{"compound": "monoclinic InGaZnO4", "space_group": "P2/m, No. 10", "system": "lithium atom occupying a zinc lattice site, Ga and Zn ordered in rows, charge +1, spin 1, about C1 symmetry, nucleus: Zn with 4 O at 1.94 to 1.98 Å, 2.54 Å from the atom with the most spin", "method": "HSE06", "remark": "the isotropic part lacks core polarization", "smallest-magnitude principal value of the ⁶⁷Zn hyperfine tensor [MHz]": -7.05, "middle ⁶⁷Zn A-tensor principal value (ordered by magnitude) [MHz]": -9.60, "⁶⁷Zn HFC tensor eigenvalue of greatest magnitude [MHz]": -10.1}
{"compound": "wurtzite ZnO", "space_group": "P63mc", "system": "F on O's site next to a vacancy of Zn, charge +1, spin 1, about Cs symmetry, nucleus: Zn with 4 O at 1.94 to 2.00 Å, 2.0 Å from the atom with the most spin, mean of 2 alike", "method": "HSE06", "remark": "the isotropic part lacks core polarization", "smallest-magnitude principal value of the ⁶⁷Zn hyperfine tensor [MHz]": -8.11, "middle ⁶⁷Zn A-tensor principal value (ordered by magnitude) [MHz]": -8.83, "⁶⁷Zn HFC tensor eigenvalue of greatest magnitude [MHz]": -11.1}